Computed values

- C17H22B10 (space group P-1): Hartree-Fock calculated minimum direct energy gap 7.910 eV
- Pb3ZnSSe3 (space group Amm2): r²SCAN calculated minimum direct energy gap 0.794 eV
- Ba2SrZr2HfO9 (space group P-3m1): GW (G₀W₀@r2SCAN) calculated minimum direct energy gap 5.266 eV
- C9H7P3 (space group P-1): r2SCAN+rVV10 calculated minimum direct energy gap 1.450 eV